formula  space group  system  method  remark  result
BN  F-43m  interstitial Li, charge +1, no free-carrier scattering, 1e20 defects/cm³  PBEsol (partly with r2SCAN force constants) + T-matrix and Boltzmann transport  the same calculation in r2SCAN missed its lab check on dopants that give free carriers; the defect's scattering is probably a little low  phonon thermal conductivity at room temperature with mean free paths limited to 20 nm by boundary scattering 61.5 W/m-K; phonon thermal conductivity at room temperature with mean free paths limited to 100 nm by boundary scattering 174 W/m-K; phonon thermal conductivity at room temperature with mean free paths limited to 1000 nm by boundary scattering 404 W/m-K
monoclinic HfO₂  -  Sc(Hf) defect, direction-averaged, q = -1, n_def = 1e20 cm⁻³, carrier-phonon scattering not included  r2SCAN + T-matrix and Boltzmann transport  this method missed its lab check on dopants that give free carriers; the defect's scattering is probably a little low; the host's anharmonic force constants fit less well than usual  phonon thermal conductivity at room temperature with mean free paths limited to 20 nm by boundary scattering 5.07 W/m-K; phonon thermal conductivity at room temperature with mean free paths limited to 100 nm by boundary scattering 7.86 W/m-K; phonon thermal conductivity at room temperature with mean free paths limited to 1000 nm by boundary scattering 10.9 W/m-K
4H-SiC  -  Fe(Si) defect, 4H, Si h-site, charge state 0, defect density 1e20 cm-3, isotropic average  PBEsol (partly with r2SCAN force constants) + T-matrix and Boltzmann transport  the same calculation in r2SCAN missed its lab check; from a small supercell, whose images affect the defect strongly  κL (300 K, defect mass perturbation only) 277 W/m-K; lattice thermal conductivity κL at room temperature including only the force-constant perturbation of the defect 340 W/m-K
beta-Si₃N₄  -  Alᵢ defect, q = +3, n_def = 1 × 10²⁰ cm⁻³, no scattering by free carriers  r2SCAN + T-matrix and Boltzmann transport  this method missed its lab check on dopants that give free carriers; the defect's scattering is probably a little low; this method makes the pure crystal's conductivity far too high  in-plane (⊥ c) lattice thermal conductivity at room temperature 84.8 W/m-K; phonon thermal conductivity parallel to the c-axis at room temperature 175 W/m-K
rock-salt MgO  -  N(O) defect, defect charge +1, spin moment 2 μB, concentration 1·10²⁰ cm⁻³, neglecting scattering by free electrons and holes  PBEsol (partly with r2SCAN force constants) + T-matrix and Boltzmann transport  the same calculation in r2SCAN missed its lab check on dopants that give free carriers; the defect's scattering is probably a little low; leaves out scattering by the defect's spin or reorientation; sensitive to a small gap between the defect's levels  lattice thermal conductivity κL at room temperature including only the force-constant perturbation of the defect 36.2 W/m-K
hexagonal GaN  -  Ba(Ga) defect, direction-averaged, q = -1, n_def = 1e20 cm⁻³, carrier-phonon scattering not included  HSE06 (partly with r2SCAN force constants) + T-matrix and Boltzmann transport  the same calculation in r2SCAN missed its lab check on dopants that give free carriers; the defect's scattering is probably a little low; from a small supercell, whose images affect the defect strongly  phonon thermal conductivity at room temperature with mean free paths limited to 20 nm by boundary scattering 15.6 W/m-K; phonon thermal conductivity at room temperature with mean free paths limited to 100 nm by boundary scattering 31.4 W/m-K; phonon thermal conductivity at room temperature with mean free paths limited to 1000 nm by boundary scattering 49.5 W/m-K
diamond (C)  -  Feᵢ defect, 1×10^20 uncharged defects per cm³, each with 2 unpaired electrons  HSE06 (partly with r2SCAN force constants) + T-matrix and Boltzmann transport  the same calculation in r2SCAN missed its lab check; leaves out scattering by the defect's spin or reorientation; from a small supercell, whose images affect the defect strongly  phonon thermal conductivity at room temperature with mean free paths limited to 20 nm by boundary scattering 55.3 W/m-K; phonon thermal conductivity at room temperature with mean free paths limited to 100 nm by boundary scattering 121 W/m-K; phonon thermal conductivity at room temperature with mean free paths limited to 1000 nm by boundary scattering 190 W/m-K
zinc-blende GeSi  -  Hᵢ defect, ordered structure, -1 charge state, defect concentration 1×10²⁰ cm⁻³, electron-phonon scattering neglected  HSE06 (partly with r2SCAN force constants) + T-matrix and Boltzmann transport  the same calculation in r2SCAN missed its lab check on dopants that give free carriers; from a small supercell, whose images affect the defect strongly; the real, disordered material conducts heat much less well  phonon thermal conductivity at room temperature with mean free paths limited to 20 nm by boundary scattering 9.25 W/m-K; phonon thermal conductivity at room temperature with mean free paths limited to 100 nm by boundary scattering 21.9 W/m-K; phonon thermal conductivity at room temperature with mean free paths limited to 1000 nm by boundary scattering 46.7 W/m-K
zinc-blende GaP  F4̄3m  Cuᵢ defect, charge state +1, free-carrier scattering neglected  PBEsol (partly with r2SCAN force constants) + T-matrix and Boltzmann transport  the same calculation in r2SCAN missed its lab check on dopants that give free carriers; the defect's scattering is probably a little low; may not be converged in the phonon mesh  phononic thermal conductivity at room temperature with 1 × 10¹⁷ defects per cubic centimeter 95.6 W/m-K; lattice component of the thermal conductivity at room temperature with 1 × 10¹⁸ defects per cm³ 87.7 W/m-K; lattice thermal conductivity (LTC) with 1 × 10^19 defects/cm^3 at room temperature 64.4 W/m-K; κph (T = 300 K, N_def = 1 × 10²⁰ cm⁻³) 33.9 W/m-K; lattice thermal conductivity κL (300 K, 1e21 defects/cm³) 15.4 W/m-K
GaInZnO₄  R3m  As(Ga) defect, direction-averaged, ordered cell, neutral charge state, n_def = 1×10^20 cm^-3  r2SCAN + T-matrix and Boltzmann transport  this method missed its lab check; the real, disordered material conducts heat much less well; rough, as an atom is too loosely held to be harmonic  κL (300 K, defect mass perturbation only) 24.8 W/m-K; lattice thermal conductivity κL at room temperature including only the force-constant perturbation of the defect 16.8 W/m-K
sapphire (Al₂O₃)  -  Be(Al) defect, 1E20 defects/cm3 of charge -1, Be relaxes away from the ideal site, no phonon scattering by carriers, direction-averaged  r2SCAN + T-matrix and Boltzmann transport  this method missed its lab check on dopants that give free carriers; the defect's scattering is probably a little low  lattice thermal conductivity κL at room temperature including only the force-constant perturbation of the defect 34.2 W/m-K
zinc-blende AlP  F-43m  interstitial H, charge +1, no free-carrier scattering  PBEsol (partly with r2SCAN force constants) + T-matrix and Boltzmann transport  the same calculation in r2SCAN missed its lab check on dopants that give free carriers; the defect's scattering is probably a little low; rough, as an atom is too loosely held to be harmonic; rough, as it relaxed to another structure than r2SCAN's; that move may be an artifact of one k-point  phononic thermal conductivity at room temperature with 1 × 10¹⁷ defects per cubic centimeter 82.3 W/m-K; lattice component of the thermal conductivity at room temperature with 1 × 10¹⁸ defects per cm³ 79.2 W/m-K; lattice thermal conductivity (LTC) with 1 × 10^19 defects/cm^3 at room temperature 64.5 W/m-K; κph (T = 300 K, N_def = 1 × 10²⁰ cm⁻³) 35.2 W/m-K; lattice thermal conductivity κL (300 K, 1e21 defects/cm³) 11.8 W/m-K